atomic O adsorbed on W(110), with half a layer of O in threefold hollows (2×1), coverage of 0.88 nm⁻² / RPBE (remark: a bond of the surface opens) / shortest adsorbate–surface O–W distance 2.06 Å